{"formula": "BiGaTe", "sg": "Pm, no. 6", "xc": "r²SCAN+rVV10", "cell volume per atom [Å³ per atom]": 34.8}
{"formula": "Sc3Mn2Ga9", "sg": "Immm, no. 71", "xc": "r²SCAN", "cell volume per atom [Å³ per atom]": 16.6}